Computed values

compound  symmetry  system  theory  result
Sc2Nb3Si3  Cmcm  -  r2SCAN  E_form -0.74 eV/atom
ZrMn6Si6  P6/mmm  gap: HSE06  Meep, on r2SCAN  two-pitch best-focus delta of the mask 6.2 nm; image contrast of the mask's dense lines 94.1 %